r2SCAN molecular dynamics gives the Al recoil in AlAs [F-43m] (PKA bonded to 4 As, 144-atom supercell, T = 0 K, recoil about 3° off [100] and 53° from the direction to a bonded neighbor, impact parameter 1.8 Å with the As atom 4.3 Å ahead, single trajectory at a PKA energy of 24.8 eV) a ΔE_pot at 3.39 fs (relative to the pristine crystal) of 0.97 eV, a ΔE_pot at 5.13 fs (relative to the pristine crystal) of 2.03 eV, a ΔE_pot at 7.81 fs (relative to the pristine crystal) of 3.81 eV, a ΔE_pot at 10.6 fs (relative to the pristine crystal) of 5.08 eV, a ΔE_pot at 16.37 fs (relative to the pristine crystal) of 5.06 eV and a ΔE_pot at 24.07 fs (relative to the pristine crystal) of 5.51 eV.
TASK predicts that V_O with 2 La replacing 2 adjacent Hf near the a-HfO2/a-InGaZnO4 interface (distance from interface 1 into the amorphous HfO2: 5.7 Å) (remark: one site in one model; involves a charge at which the stack's own anions bond to each other; the same calculation in HSE06 missed its lab check) has a +2/0 trap level above the valence band edge of amorphous InGaZnO4 of 0.94 eV.
HSE06 on r2SCAN geometries predicts that an O atom (bonded to 4 Zn; 3.35 Å from the defect) at an O vacancy (charge 0; the missing O was bonded to 1 In and 2 Zn; nearest metals Zn at 1.4 Å, Zn at 1.7 Å, In at 1.9 Å, Zn at 3.4 Å and Zn at 3.5 Å) in amorphous In-Zn oxide (In:Zn = 1:1) (remark: such values missed their lab check; a learned potential made the glass) has a nuclear quadrupole coupling constant C_Q of ¹⁷O of 3.08 MHz.
r2SCAN+rVV10 predicts that a bilayer of HfSSe (S-Hf-Se from the bottom) on HfSSe (Se-Hf-S from the bottom) in AcB CbA stacking (stacking written from the bottom layer up, anion sites capitalized) (remark: not checked against measurements) has a valence band edge E_v at the zone centre relative to the vacuum above the top surface of -6.136 eV, a fraction of the VBM probability density in layer 1 from the bottom of 50 %, a fraction of the VBM probability density in layer 2 from the bottom of 50 %, an E_C(M) − E_vac,top of -5.163 eV, a projected weight of the lowest-energy conduction band state on layer 1 from the bottom of 50 % and a projected weight of the lowest-energy conduction band state on layer 2 from the bottom of 50 %.
HSE06 gives interstitial H near the interface of Al2O3 on Si(001) (0.2 Å into the amorphous Al2O3 from interface 1, the upper (001) face of Si against Al2O3, bonded to 1 O at charge +1, bonded to 1 Si at charge -1) (remark: one site in one model; shallow levels aren't counted; includes a wider rearrangement of the stack; its depth differs with its charge) an equilibrium charge state at E_F = E_VBM of Si of 1 e and a stable defect charge at the n-type limit of the Si gap (E_F = E_CBM) of -1 e.
HSE06 on r2SCAN geometries predicts that an O atom (bonded to 1 In and 3 Ga; 3.86 Å from the defect) at an O vacancy holding two H (charge 0; as two H on metals; the missing O was bonded to 2 In and 1 Ga; nearest metals Ga at 1.9 Å, Ga at 2.7 Å, In at 2.9 Å, Ga at 3.2 Å and In at 3.3 Å) in non-crystalline In-Ga oxide of metal composition In:Ga = 1:2 (remark: such values missed their lab check; a learned potential made the glass) has a nuclear quadrupole coupling constant C_Q of ¹⁷O of -2.83 MHz.
optB88-vdW on rev-vdW-DF2 geometries gives an ordered monolayer of the sulfonic acid C6H6O3S (R-SO3H → RSO3* + ½ H2, R = phenyl) on bare Ag(111) (3.97 molecules per nm², 2 per cell) (remark: this kind of calculation missed its lab check; such changes were mostly too negative; noisy by about 0.05 eV) a coating-induced work function change of -1.10 eV.
r2SCAN+rVV10//rev-vdW-DF2 predicts that the reaction Ru(Me-amd)2(CO)2* → Ru(CH3NC(CH3)NCH2)(Me-amd)(CO)2* + H* on Ru(10-15) precovered with 5.9 O per nm² (1.69 nm² cell, Me-amd: N,N'-dimethylacetamidinate) (remark: the same calculation in rev-vdW-DF2 missed its lab check on clean surfaces' barriers; the layer rearranges into a higher form than its reference, and a lower one may exist; the search may have missed a lower arrangement of the layer) has an E_a from the adsorbed reactant of 1.29 eV and an apparent activation barrier, referenced to the gas-phase reactant of -3.41 eV.
r2SCAN+rVV10//rev-vdW-DF2 predicts that the reaction SiI3* → SiI2* + I* on Ni-terminated δ-Ni2Si(100) (axes b < a < c) precovered with 13.4 Si per nm² (1.05 nm² cell) (remark: the same calculation in rev-vdW-DF2 missed its lab check on clean surfaces' barriers; the surface itself rearranges; the clean surface's value is doubtful) has a transition-state destabilisation relative to the clean surface, both energies referenced to the gas (positive = less stable) of 1.90 eV.
PBEsol on HSE06 geometries predicts that the Mg_Al-C_N associate in AlN (charge +1, spin 1/2, about C1 symmetry, nucleus: Al with 4 N at 1.87 to 1.96 Å, 2.91 Å from the atom with the most spin) (remark: this charge is never the stable one) has an e²qQ/h of ²⁷Al of 8.32 MHz and a N↑ − N↓ in the atom's Voronoi cell of 0.019 electrons.
r2SCAN gives an In atom (with a share of the trapped electrons; neighbours O at 2.14, 2.16, 2.18 and 2.32 Å; nearest metal Ga at 2.58 Å; 4.2 Å from the defect) at interstitial H (charge -1; as a hydroxyl; nearest metals Zn at 2.5 Å, Ga at 2.5 Å, Zn at 2.6 Å, Ga at 2.7 Å and Zn at 2.8 Å) in In-Ga-Zn oxide (amorphous, 1:1:2 metal atomic ratio) (remark: not checked against measurements; a learned potential made the glass; metals trap two of the electrons, and in HSE06 such forms are almost never as stable as charge +1; includes a lasting rearrangement of the glass; without the cell's charged background, about 0.2 eV higher per unit of positive charge; with the core hole its sign may differ) an In 1s XPS binding energy shift (initial-state approximation) referenced to the mean of all In sites in the defect-free film of 0.10 eV and an In 1s BE shift (initial state only, same atom, defective minus pristine) of 0.05 eV.
HSE06 predicts that the H_i-Si_Hf associate in o-HfO2 [Pca21] (charge 0, spin 1/2, about C1 symmetry, nucleus: O with 1 H at 1.00 Å and 3 Hf at 2.16 to 2.26 Å, 2.8 Å from the atom with the most spin) (remark: this charge is never the stable one; the electron may be partly the host's own) has an isotropic hyperfine parameter a for ¹⁷O of -66.2 MHz, a ¹⁷O anisotropic hfi parameter (A∥ − a)/2 of -15.7 MHz, a ¹⁷O nuclear quadrupole coupling e²Qq/h of -5.41 MHz, a η of 0.30, a N↑ − N↓ in the atom's Voronoi cell of 0.087 electrons and an atomic s spin population ρ_s (PAW sphere) of 0.008 electrons.
r2SCAN on HSE06 geometries predicts that the Si_La-N_O associate in hexagonal La2O3 [P-3m1] (charge +3, spin 1/2, on the O site with 4 La at a mean 2.39 Å, about C1 symmetry, nucleus: O with 1 N at 1.36 Å and 4 La at 2.71 to 3.03 Å, 1.36 Å from the atom with the most spin) (remark: in a test radical the isotropic part was over 25% off the all-electron value) has an isotropic hyperfine parameter a for ¹⁷O of -43.1 MHz and a ¹⁷O anisotropic hfi parameter (A∥ − a)/2 of -47.4 MHz.
rev-vdW-DF2 predicts that an ordered monolayer of the amine C8H19N (R-NH2 → RNH2*, R = octyl) on bare rutile SnO2(110) (4.66 molecules per nm², 2 per cell) (remark: this kind of calculation missed its lab check; sensitive to the slab's thickness; such changes were mostly too negative; not every molecule is bonded to the surface) has a coating-induced vacuum level shift without band bending of -2.09 eV.
r2SCAN+rVV10 gives single Sr atom on suspended single-layer 1T-ZrS2 with one V_S in the top face (transition state for permeation through the layer) a ΔE_def(sheet) of 4.52 eV.
rev-vdW-DF2 predicts that MoBr3 adsorbed on Si-terminated Mo5Si3(110) (remark: this method missed its lab check) has an energy of adsorption (negative = exothermic) of -5.29 eV and a formation energy referenced to solid Mo and gas-phase HBr and H2 of -4.41 eV.
rev-vdW-DF2 gives the dissociation of adsorbed CH3CH2OH to adsorbed CH3CH2O and H on Ir(111) with 3.1 preadsorbed acetylacetonate ligands per nm² (1.61 nm² cell, acac: acetylacetonate) (remark: this method missed its lab check on clean surfaces' barriers; the layer has a lower arrangement that the search missed; the layer rearranges into a lower form than its reference; the search may have missed a lower arrangement of the layer; the clean surface's cell may differ in width) a transition-state destabilisation relative to the clean surface, both energies referenced to the gas (positive = less stable) of 0.31 eV.
r2SCAN+rVV10 predicts that the reaction Si-CH3 + HBr → Si-Br + CH4 of one molecule with one Si-CH3 bond in hydrogenated amorphous silicon carbide (SiC:H) with 42% H (modelled as Si40C44H60) (at one 1.88 Å bond picked for a low transition state, with the attacked Si bonded to 4 C, and the leaving C to 3 H and 1 Si at angles of 106°, 108° and 120° to the bond) (remark: this method missed its lab check on reaction energies; the glass is a bond-switching model) has a reaction energy (relative to the gas-phase molecule and pristine glass, by-product in the gas phase, negative if exothermic) of -1.26 eV.
r2SCAN ΔSCF on r2SCAN+rVV10 geometries gives a Mo atom (in ClMoO2; bonded to 2 O and Cl, and to 2 O of the surface) of reacted MoO2Cl2 (split into ClMoO2 (on O and Zr) and Cl (on Zr)) on clean (001) face of ZrO2 in the monoclinic phase (at a coverage of 0.93/nm²) (remark: not checked against measurements; the surface is metastable, as it has a lower form; other products may be lower; less sure for a transition metal in a compound) an initial-state Mo 3d5/2 binding-energy shift vs. Mo bound to 2 O and 2 Cl in MoO2Cl2(g) of 0.67 eV.
ωB97M-V/SMD//B3LYP-D4 predicts that the aqueous cleavage of the Si-C bond of Si(OH)F2-CH2SiH3 (a cluster model of SiC or SiCO) by F⁻ with NH4⁺ (3 extra explicit H2O, [preassociated etchant] = 1 M, associative mechanism) (remark: this method missed its lab check; B3LYP-D4 and ωB97M-V disagree, so the saddle may be misplaced) has a gas-phase electronic energy term in the Gibbs free energy barrier ΔG‡ at 25 °C of 81.8 kJ mol⁻¹, a continuum solvation contribution to the Gibbs energy of activation at 25 °C of -10.0 kJ mol⁻¹, a zero-point energy contribution to the Gibbs free energy of activation at 25 °C of 3.3 kJ mol⁻¹, a thermal contribution to the activation enthalpy (excluding zero-point energy) at 25 °C of -3.8 kJ mol⁻¹ and an entropic contribution (−TΔS‡) to the Gibbs free energy of activation at 25 °C of 64.3 kJ mol⁻¹.
LAK on r2SCAN geometries predicts that an O atom (bonded to 2 Ga and 1 Zn; 3.05 Å from the defect) at an O vacancy (charge +2; the missing O was bonded to 2 Ga and 1 Zn; nearest metals Zn at 2.6 Å, Zn at 3.0 Å, Ga at 3.1 Å, Ga at 3.2 Å and Ga at 3.6 Å) in amorphous Ga-Zn oxide (Ga:Zn = 2:1) (remark: such values missed their lab check; a learned potential made the glass) has a nuclear quadrupole coupling constant C_Q of ¹⁷O of 4.73 MHz.
r2SCAN+rVV10//rev-vdW-DF2 predicts that the elementary step CHCHCHCHCHO* + * → CHCHCHCHCO* + H* on Pt(111) (remark: the same calculation in rev-vdW-DF2 missed its lab check) has an E_a from the adsorbed reactant of 0.40 eV.
LAK on r2SCAN geometries gives an O atom (bonded to 2 In and 1 Ga; 3.81 Å from the defect) at an O vacancy holding two H (charge +2; as one H on metal and a hydroxyl; the missing O was bonded to 1 In and 2 Ga; nearest metals Ga at 1.8 Å, In at 2.2 Å, Ga at 2.5 Å, Ga at 3.4 Å and Ga at 3.8 Å) in In-Ga-Zn oxide (amorphous, 2:3:1 metal atomic ratio) (remark: such values missed their lab check; a learned potential made the glass) a nuclear quadrupole coupling constant C_Q of ¹⁷O of 2.95 MHz.
HSE06 predicts that Ta on Ga's site in zinc-blende GaAs [F-43m] (charge 0, spin 1, about Td symmetry, nucleus: Ga with 4 As at 2.45 Å, 8.03 Å from the atom with the most spin, mean of 12 alike) (remark: the isotropic part lacks core polarization) has a gallium-69 contact hyperfine constant of 2.89 MHz and an anisotropic part (A∥ − a_iso)/2 of the ⁶⁹Ga hyperfine interaction of 0.12 MHz.